{"compound": "Sn on In's site near the interface of amorphous Al2O3 on bixbyite In2O3(001)", "system": "0.9 Å into the bixbyite In2O3 from interface 1", "method": "hybrid DFT (HSE06)", "remark": "one site in one model; shallow levels aren't counted", "stable charge state across the band gap of bixbyite In2O3 [e]": 1}